DFT results

wurtzite AlN (P63mc, No. 186), vacancy–silicon defect pair (Va(Al)–Si(Al)), q = +1, S = 3/2, approximately C1 symmetry; r²SCAN on HSE06 geometries (remark: the ground state is unsure); net spin on all the Al atoms 0.01 electrons; net spin on all the N atoms 2.99 electrons; net spin on all the Si atoms 0.00 electrons